Computed values

At the PET-OMAD-S (machine-learned potential) level, Ru6Pt (R-3m) shows a ΔEf of 0.09 eV/atom.
According to DFT (PBEsol), ZrLi2Na2SO3 (Cm) has a ΔEf of -2.11 eV/atom.
At the DFT (PBEsol) level, In2B2PAs3 (Cm) shows a ΔEf of 0.18 eV/atom.
At the r2SCAN meta-GGA level, W2VSi6 (C222) shows a ΔEf of -0.33 eV/atom.